Within HSE06, La2Pb4O7 (space group P-1, triclinic) is found to have a magnetic moment of 0.00 μB/atom.